{"formula": "Cs2Pt3HfTe6", "sg": "R-3m", "xc": "r²SCAN+rVV10", "compression modulus [GPa]": 23}
{"formula": "BaSr2TiO5", "sg": "P4/ncc", "xc": "r2SCAN meta-GGA", "compression modulus [GPa]": 78}
{"formula": "MgZr2N3", "sg": "C2/c", "xc": "r2SCAN meta-GGA", "compression modulus [GPa]": 225}
{"formula": "Li5Ni4AlTi2O12", "sg": "C2", "xc": "r2SCAN meta-GGA", "compression modulus [GPa]": 164}
{"formula": "Rb4Hg3Zn3Ge2Se12", "sg": "C2/c", "xc": "r2SCAN meta-GGA", "compression modulus [GPa]": 28}
{"formula": "CrSnRuO6", "sg": "P42nm", "xc": "r²SCAN+U", "compression modulus [GPa]": 220}
{"formula": "Tl2CaTe2", "sg": "R-3m", "xc": "r²SCAN+rVV10", "compression modulus [GPa]": 27}
{"formula": "TmCuO2", "sg": "R-3m", "xc": "r²SCAN+U", "compression modulus [GPa]": 136}
{"formula": "SnGeTeSe", "sg": "R3m", "xc": "r²SCAN+rVV10", "compression modulus [GPa]": 36}
{"formula": "AlCrV2O8", "sg": "P-1", "xc": "r²SCAN+U", "compression modulus [GPa]": 169}
{"formula": "LiSnB6", "sg": "Cmce", "xc": "r²SCAN+rVV10", "compression modulus [GPa]": 139}
{"formula": "BaZn4Se5", "sg": "P-4m2", "xc": "r²SCAN+rVV10", "compression modulus [GPa]": 62}
{"formula": "InSb2S4I", "sg": "C2/m", "xc": "r²SCAN+rVV10", "compression modulus [GPa]": 33}
{"formula": "Si2TeS3", "sg": "P2221", "xc": "r²SCAN+rVV10", "compression modulus [GPa]": 30}
{"formula": "Cr4Ti5GeO18", "sg": "P1", "xc": "r²SCAN+U", "compression modulus [GPa]": 204}
{"formula": "KCaGaNF", "sg": "P4/nmm", "xc": "r2SCAN meta-GGA", "compression modulus [GPa]": 58}